r2SCAN meta-GGA run on Pd₂YZn₂ in I4/mmm finished: mean Bader charge (Y) = 1.79 e, mean Bader charge (Pd) = -1.13 e, mean Bader charge (Zn) = 0.23 e